Computed values

Formula; Space group; Case; Method; Remark; Electron effective mass [electron masses]
Cs2 Li4 O6 W1; No. 164; -; DFT (r2SCAN); -; 1.23
MgZn5S4Se2; P3m1; at 1 GPa; BLYP; -; 0.17
Cs2LiTiCl6; P-3m1; -; DFT (r2SCAN); doubtful; 4.92
Ga1 In1 O8 Ta2; No. 8; -; DFT (r2SCAN); doubtful; 2.58
Pb2NiF6; P-3m1; on the lattice of Ba2NiF6; PBEsol+U; doubtful; 0.92
C38H22; P21/c; at 2 GPa; MS1; -; 2.76
Mo1 O8 W1 Zr1; No. 8; under 6 GPa; DFT (LDA); -; 1.87
CH7N7O4; No. 7; under biaxial strain of +2.4% in the (001) plane; HSE06+D3(BJ); doubtful; 7.12
KYHfTiO6; F-43m; at 2 GPa; DFT (r2SCAN); -; 0.54
lead bromochloride; No. 65; using the CaBrCl cell parameters; DFT (r2SCAN); -; 0.29
Ca2 O6 Pd1 Zr1; No. 225; -; DFT (r2SCAN); doubtful; 0.39
C8H8I4; No. 14; ε_[010] = +1%, uniaxial; r2SCAN+D3(BJ); -; 1.77